DFT results

With r2SCAN with HSE06 band edges, we obtain for interstitial As in HfSiO4 (space group I41/amd) (in the growth that favours it most) (remark: further charges may be stable) a charge-state -1 formation energy (E_F at the VB maximum) of 13.07 eV, a charge-state -2 formation energy (E_F at the VB maximum) of 18.35 eV and a charge-state -3 formation energy (E_F at the VB maximum) of 23.07 eV.
With r2SCAN with HSE06 band edges, we obtain for the V_O defect in strontium tellurate (space group Pbcn, #60) (Wyckoff 8d, x = 0.21, y = 0.33, z = 0.13, optimal growth conditions for forming this defect) (remark: further charges may be stable) a charge-state +2 formation energy (E_F at the VB maximum) of -2.20 eV, a charge-state +1 formation energy (E_F at the VB maximum) of -0.72 eV and a charge-state 0 formation energy (E_F at the VB maximum) of 0.98 eV.
Calculations on the S_Se defect in Mg1 S1 Se1 Zn1 (space group R3m, #160) (optimal growth conditions for forming the defect) with r2SCAN with HSE06 band edges yield a charge-state 0 formation energy (E_F at the VB maximum) of 0.12 eV.
Calculations on the P_Si defect in Ag10 S11 Si3 (space group P-1, #2) (most favourable growth environment for this defect, position 2i, (x, y, z) = (0.48, 0.21, 0.46)) with r2SCAN with HSE06 band edges (remark: further charges may be stable) yield a charge-state +1 formation energy (E_F at the VB maximum) of -0.45 eV and a charge-state -1 formation energy (E_F at the VB maximum) of 2.27 eV.
Calculations on the F_Te defect in ordered Mg0.5Zn0.5Te (space group I-42d, #122) (optimal growth conditions for forming the defect) with r2SCAN+rVV10 with HSE06 band edges yield a charge-state +1 formation energy (E_F at the VB maximum) of 0.43 eV, a charge-state -1 formation energy (E_F at the VB maximum) of 3.75 eV, a charge-state -2 formation energy (E_F at the VB maximum) of 6.85 eV and a charge-state -3 formation energy (E_F at the VB maximum) of 9.64 eV.
Calculations on the F_Se defect in ordered Mg0.25Zn0.75Se (space group P-43m, #215) (optimal growth conditions for forming the defect) with r2SCAN with HSE06 band edges yield a charge-state +1 formation energy (E_F at the VB maximum) of 0.26 eV and a charge-state -1 formation energy (E_F at the VB maximum) of 4.66 eV.
Calculations on the Co_Sn defect in tin telluride (space group Pnma, #62) (optimal growth conditions for forming the defect) with r2SCAN+rVV10 with HSE06 band edges yield a charge-state +1 formation energy (E_F at the VB maximum) of 1.61 eV, a charge-state 0 formation energy (E_F at the VB maximum) of 1.43 eV, a charge-state -1 formation energy (E_F at the VB maximum) of 1.72 eV, a charge-state -2 formation energy (E_F at the VB maximum) of 2.53 eV and a charge-state -3 formation energy (E_F at the VB maximum) of 3.26 eV.
Calculations on the O_i defect in sodium orthoplumbate (space group P-1, #2) (optimal growth conditions for forming the defect) with r2SCAN with HSE06 band edges yield a charge-state +2 formation energy (E_F at the VB maximum) of 0.74 eV, a charge-state +1 formation energy (E_F at the VB maximum) of 0.55 eV, a charge-state 0 formation energy (E_F at the VB maximum) of 1.89 eV, a charge-state -1 formation energy (E_F at the VB maximum) of 3.81 eV and a charge-state -2 formation energy (E_F at the VB maximum) of 6.64 eV.
Calculations on the Sr_i defect in S3 Sr2 Zn1 (space group Pnma, #62) (optimal growth conditions for forming the defect) with r2SCAN with HSE06 band edges (remark: further charges may be stable) yield a charge-state +2 formation energy (E_F at the VB maximum) of -0.08 eV.
With r2SCAN+rVV10 with HSE06 band edges, we obtain for Se on Te's site in BaCaTe4 (space group P4/nbm) (in the growth that favours it most) a charge-state 0 formation energy (E_F at the VB maximum) of 0.56 eV, a charge-state -1 formation energy (E_F at the VB maximum) of 1.28 eV and a charge-state -2 formation energy (E_F at the VB maximum) of 2.18 eV.
Calculations on the Cd_i defect in ordered Mg0.5Cd0.5Te (space group P-4m2, #115) (optimal growth conditions for forming the defect) with r2SCAN+rVV10 with HSE06 band edges (remark: further charges may be stable) yield a charge-state +2 formation energy (E_F at the VB maximum) of -1.00 eV, a charge-state +1 formation energy (E_F at the VB maximum) of 0.57 eV and a charge-state 0 formation energy (E_F at the VB maximum) of 2.36 eV.
Calculations on the Zr_La defect in La2 Mg1 Te5 Zn1 (space group Cmc2_1, #36) (4a site, fractional coordinates 0, 0.13, 0.38, growth limit where the defect forms most readily) with r2SCAN+rVV10 with HSE06 band edges yield a charge-state +1 formation energy (E_F at the VB maximum) of 0.42 eV, a charge-state 0 formation energy (E_F at the VB maximum) of 1.40 eV and a charge-state -1 formation energy (E_F at the VB maximum) of 3.25 eV.